Calculated properties

According to r2SCAN, Ta5Pd2 [I4/mmm, no. 139] has a density of 15.43 g/cm^3, a decomposition energy ΔEd (compound minus competing phases) of 150 meV per atom, an E_coh per atom of 6.93 eV/atom and a D(EF) of 1.16 per eV per atom. At the r2SCAN level, Ta7Cr [R-3m] shows a density of 15.62 g/cm^3, a decomposition energy ΔEd (compound minus competing phases) of 66 meV per atom, an E_coh per atom of 7.34 eV/atom and a D(EF) of 1.02 per eV per atom.